DFT results

Within HSE06, TaPt [Pmma] (uniaxially strained by -1% along [001]) is found to have a lowest Γ-point phonon frequency excluding acoustic modes (imaginary reported as negative) of 49.92 cm^-1.